bare Mo(110), reaction MoCl5 → MoCl4* + Cl* at a full inhibitor layer of 3-hexyne (bound by hexyne → C6H9* + ½ H2; 3.3 per nm²), 1.54 nm² cell, gas at 10 Pa | transition-state theory on rev-vdW-DF2//r2SCAN+rVV10 (remark: not checked against measurements; a product has no bond to the surface, and might desorb; each molecule is taken to wait as the bound ion; from a constrained structure, not a true saddle; the adsorbed precursor is ionized, so this holds only at about one per cell; the product can fall back, so it assumes a further step that takes 1 s; the top may be a constrained point on the way into the layer; with estimated vibrations) | log₁₀ of the net reaction rate per surface site (s⁻¹) at 250 °C, side reactions ignored: 1.2 | log₁₀ of the net reaction rate per surface site (s⁻¹) at 400 °C, side reactions ignored: -2.3 | log₁₀ of the net reaction rate per surface site (s⁻¹) at 550 °C, side reactions ignored: -4.4
gas-phase insertion reaction of SiCl2 with SiBr4 giving SiBr3SiBrCl2 | PW6B95-D3(BJ)//ωB97X-D3(BJ) | ΔH_r(T = 298 K): -152.1 kJ/mol
gas-phase dissociation PH2(tBu) → PH(tBu) + H | B2GP-PLYP-D3(BJ)//ωB97X-D3(BJ) (remark: not checked against measurements) | BDE(0 K): 3.36 eV
non-crystalline In–Ga–Zn oxide with [In]:[Ga]:[Zn] = 1:3:6, O atom (bonded to 1 Ga and 2 Zn; 3.15 Å from the defect) at an O vacancy (charge +2; the missing O was bonded to 2 Ga and 2 Zn; nearest metals Zn at 2.4 Å, Ga at 2.4 Å, Zn at 2.5 Å, Ga at 3.0 Å and Zn at 3.1 Å) | LAK on r2SCAN geometries (remark: such values missed their lab check; a learned potential made the glass) | oxygen-17 quadrupolar coupling C_Q: 5.64 MHz
3-layer MoS2 with AbA BcB CaC stacking, stacking order: bottom → top, anions: uppercase, applied field: D/ε0 out of plane, positive direction: up, geometry: fixed, step: top vacuum − bottom vacuum, bare field drop: excluded | r2SCAN+rVV10 (remark: not checked against measurements) | electrostatic potential jump at a displacement field of -2 V/nm: -3189.9 mV | electrostatic potential jump at a displacement field of -1 V/nm: -1649.9 mV | electrostatic potential jump at a displacement field of -0.4 V/nm: -726.1 mV | electrostatic potential jump at a displacement field of 0 V/nm: -110.2 mV | electrostatic potential jump at a displacement field of 0.4 V/nm: 505.6 mV | electrostatic potential jump at a displacement field of 1 V/nm: 1429.3 mV
isolated iridium adatom on the (0001) surface of titanium subjected to 3% tensile biaxial strain | r2SCAN+rVV10 (remark: this method missed its lab check on metal adatoms) | adatom binding energy relative to the free atom (negative = bound): -7.966 eV
BCl3 on an initially clean (100) surface of MgO, non-dissociative adsorption, θ = 0.71 nm⁻² | RPBE-D3//r2SCAN+rVV10 (remark: not checked against measurements; a bond of the surface opens) | E_ad (negative values indicate attraction to the surface): -2.05 eV
gas-phase dissociation AuMe(CNMe)⁺ → Au(CNMe)⁺ + CH3, CNMe: methyl isocyanide | ωB97M-V//ωB97X-D3(BJ) (remark: not checked against measurements) | ΔE_diss(0 K): 1.47 eV
neutral H atom interacting with a neutral Sc atom in vacuum, head-on approach along the lowest potential curve found, at the stated c.m. energy | scalar-relativistic r2SCAN (remark: not checked against measurements) | minimum internuclear distance at a collision energy of 1000 eV: 0.1378 angstrom | minimum internuclear distance at a collision energy of 3000 eV: 0.0658 angstrom
amorphous In-Ga-O with In:Ga = 3:1, O atom (bonded to 3 In; to 4 In without the defect; 3.39 Å from the defect) at an O vacancy holding one H (charge -1; as H on metal; the missing O was bonded to 3 In and 1 Ga; nearest metals In at 2.1 Å, Ga at 2.2 Å, In at 2.5 Å, In at 2.7 Å and In at 3.7 Å) | r2SCAN (remark: such values missed their lab check; a learned potential made the glass; it may ionize in a larger cell; metals trap two of the electrons, and in HSE06 such forms are almost never as stable as charge +1) | oxygen-17 quadrupolar coupling C_Q: 4.66 MHz | electric-field-gradient (EFG) asymmetry η: 0.66
gas-phase fragmentation of RuOCl3⁺ to Cl⁺ and neutral RuOCl2 | ωB97M-V//ωB97X-D3(BJ) (remark: not checked against measurements; a ground state's spin is unsure) | ΔE_diss(0 K): 5.13 eV
decomposition of surface-bound SiClCH3 to surface-bound CH3 and SiCl on silicon-terminated tetragonal WSi2(112) | r2SCAN+rVV10//rev-vdW-DF2 (remark: not checked against measurements) | energy of reaction with all species adsorbed separately: -0.15 eV
amorphous Si2N2O, reaction Si-N + H2O → Si-OH + H-N of one molecule with one Si-N bond, at the bond with the lowest transition state found | rev-vdW-DF2 on r2SCAN+rVV10 geometries (remark: barely checked against measurements; a learned potential made the glass; probably about 0.2 eV too low, to judge by coupled cluster on molecules) | barrier height from the molecule's lowest-energy configuration adjacent to the bond: 0.50 eV
the aqueous conversion of [Cd(C3H4N2)(H2O)5]²⁺ (octahedral, singlet, ligand bound by 1 ring N, protonated at ring N) to [Cd(C3H4N2)(H2O)4]²⁺ (trigonal bipyramidal, singlet, ligand bound by 1 ring N, protonated at ring N), balanced by liquid water; ligand, in any protonation state: imidazole | r2SCAN-D4/SMD//B3LYP-D4 with no outer waters (remark: not checked against measurements) | ΔG° at 25 °C: 15.6 kJ/mol
L12 LuAl3, at the r2SCAN equilibrium geometry | PBEsol | v_F (Fermi-surface average): 9.48 ×10⁵ m/s
monoclinic hafnium oxide, C_i defect | r2SCAN (remark: the spin is unsure; a lower state may be missing) | number of unpaired electrons (q = +4): 0.0 | number of unpaired electrons (q = +2): 0.0 | number of unpaired electrons (q = +1): 1 | number of unpaired electrons (q = 0): 0.0 | on-site magnetic moment of C in the +1 charge state, integrated over the PAW sphere: 0.37 μ_B
bare Ru(0001) surface, reaction [C6H13S]* + HfCl4 → Cl* + [C6H13S]HfCl3 at a full inhibitor layer of hexanethiol (bound by HexSH → C6H13S* + ½ H2; 5.7 per nm²), cell footprint 1.57 nm² | r2SCAN+rVV10 (remark: not checked against measurements; from a constrained structure, not a true saddle; the top may be a constrained point on the way into the layer) | transition-state level, with the zero of energy at the separated reactants: 2.20 eV
the aqueous cleavage of the Ti-N bond of Ti(NH2)3-NHTi(NH2)3 (a cluster model of a nitrogen-rich nitride of Ti) by H3PO4, 3 further explicit waters, etchant at 1 mol/L, a path on which the metal first binds the new group | B3LYP-D4/C-PCM (remark: this method missed its lab check; rough, as its top isn't a saddle; the metal has fewer neighbors than in many solids, so may react far more easily than its film; the metal may hold too few waters; ωB97M-V's barriers on metals are below measured ones; forms with a further bridge, which can be much lower, were left out) | Gibbs free energy rise ΔG (25 °C, between the two barrier-defining points of ωB97M-V): 38.4 kJ/mol
H-WSTe/MoSe2 heterobilayer with AbA BaB stacking (top layer Te-W-S from the bottom up), sites labeled bottom to top, uppercase for anions and lowercase for cations, strained to the same lattice parameter | rev-vdW-DF2 with spin-orbit coupling (remark: not checked against measurements) | VBM energy at 0.06 of the way from Γ to K, with the vacuum level above the slab set to zero: -5.939 eV | wavefunction weight on layer 1 from the bottom at the valence band edge E_v: 3 % | wavefunction weight on layer 2 from the bottom at the valence band edge E_v: 97 % | vacuum-aligned CBM at K (top-side vacuum reference): -5.362 eV | CBM weight on layer 1 from the bottom: 100 % | CBM weight on layer 2 from the bottom: 0.00 %
h-boron nitride (space group P63/mmc), H_i-H_i complex, at the measured lattice, charge +1, spin 1/2, about Cs symmetry, nucleus: B with 1 H at 1.34 Å and 3 N at 1.46 to 1.56 Å, 1.34 Å from the atom with the most spin | PBEsol on HSE06 geometries (remark: this charge is never the stable one) | isotropic hyperfine parameter a for ¹¹B: -1.86 MHz | b(¹¹B) (A∥ = a + 2b): 10.5 MHz | nuclear quadrupole coupling constant of ¹¹B: -1.29 MHz | spin density integrated over the atom's Voronoi cell: 0.052 electrons
gas-phase dissociation GaEtCl⁺ → GaCl + C2H5⁺ | ωB97M-V//ωB97X-D3(BJ) (remark: not checked against measurements) | ΔE_diss(0 K): 1.78 eV
wurtzite AlN with Lu on 33.3% of the cation sites, (0001) film at -3% biaxial strain, one quasi-random Al32Lu16N48 cell | r2SCAN+rVV10 (remark: not checked against measurements) | a-axis length: 3.212 angstrom | unit-cell dimension along the c axis: 5.272 angstrom
alpha-quartz silica, Zr_Si defect, total magnetic moment 0 μB for q = 0 and 1 μB for q = -1 | DD-r2SCAN (remark: the same atoms are lower as another defect; from an extrapolated curve; such barriers missed their lab check, and real ones can be far lower) | classical electron trapping barrier from configuration-coordinate potential energy curves, defect charge 0 before capture: 0.04 eV | E_b (Marcus), electron capture, q = 0: 0.03 eV
the aqueous cleavage of the Si-Cl bond of SiCl2(OH)-Cl by water (helped by HF), 3 further explicit waters, etchant at 1 mol/L, associative path | DLPNO-CCSD(T)/CBS//B3LYP-D4 plus ωB97M-V/SMD solvation (remark: this method missed its lab check; the change with temperature is unreliable) | lg(k/s⁻¹) per bond from Eyring theory at 80 °C and c(etchant) = 1 mol/L: 2.7
amorphous In2O3, In atom (bonded to 5 O at 2.05 to 2.23 Å), defect-free, quenched sample 2 | HSE06 on r2SCAN geometries (remark: such values missed their lab check, which had only other elements; a learned potential made the glass) | ¹¹⁵In nuclear quadrupole coupling constant (C_Q): -148 MHz
bare Cu(111), (cyclopentadienyl)tris(dimethylamido)hafnium adsorbed on a full inhibitor layer of aniline (bound by aniline → C6H6N* + ½ H2; 5.4 per nm²), less one molecule per cell,, 1.48 nm² cell | optB88-vdW//r2SCAN+rVV10 (remark: not checked against measurements) | molecular ΔE_ads (negative for binding): -0.82 eV
gas-phase dissociation GaH2(OiPr) → GaH2 + OiPr | r2SCAN-D4//ωB97X-D3(BJ) (remark: not checked against measurements) | BDE(0 K): 3.88 eV
safflorite (cobalt diarsenide) (space group Pnnm), r2SCAN-relaxed structure, c < a < b | PBEsol | specific Sharvin conductance, (111) plane: 0.416 ×10¹⁵ S/m²
non-crystalline In–Ga–Zn oxide with [In]:[Ga]:[Zn] = 2:1:1, O atom (neighbours Ga at 1.80 Å (which has 4 O), Zn at 1.96 Å (4 O), In at 2.12 Å (6 O); 3.21 Å from the defect) at interstitial H (charge -1; as H on metal; nearest metals Zn at 1.6 Å, In at 1.8 Å, In at 3.2 Å, In at 3.4 Å and Ga at 3.5 Å) | r2SCAN (remark: not checked against measurements; a learned potential made the glass; usually not the lowest form at this charge; includes a lasting rearrangement of the glass; without the cell's charged background, about 0.2 eV higher per unit of positive charge; with the core hole its sign may differ) | O 1s binding energy shift without final-state effects, relative to the O average in the defect-free film: -0.42 eV | O 1s binding energy shift without final-state effects, relative to the same atom in the absence of the defect: -0.58 eV
amorphous InGaZnO4 of low density (5.53 g/cm³), O atom (bonded to 2 In, 1 Ga and 1 Zn; 3.09 Å from the defect) at an O vacancy holding one H (charge -1; as H on metal; the missing O was bonded to 2 In and 1 Zn; nearest metals Zn at 1.7 Å, In at 1.7 Å, In at 2.3 Å, Zn at 3.2 Å and In at 3.3 Å) | HSE06 on r2SCAN geometries (remark: such values missed their lab check; a learned potential made the glass; metals trap two of the electrons, and in HSE06 such forms are almost never as stable as charge +1) | oxygen-17 quadrupolar coupling C_Q: -3.37 MHz
solid Zr(C7H13N2)2(NEt2)2 (C7H13N2 has SMILES CN=C(C)C=C(C)[N-]C), molecular crystal in the P21/c structure, primitive cell of 4 formula units | rev-vdW-DF2 | average Zr–N bond length: 2.227 angstrom | minimum intermolecular C–H distance: 2.70 angstrom | minimum intermolecular H–H distance: 2.14 angstrom | minimum intermolecular C–C distance: 3.48 angstrom
P at the Σ7 (321)[-111] symmetric tilt grain boundary in bcc W, interstitial, 1.06 solute atoms per nm² | LAK + Landauer transport (remark: the same calculation in r2SCAN missed its lab check on pure metals' clean boundaries; may not be converged) | increase in resistance-area product over the clean boundary: 0.15 fΩ m² | resistance-area product: 1.52 fΩ m² | electron reflection coefficient R (mean): 52.4 % | Landauer conductance per unit area: 0.3452 ×10¹⁵ S/m²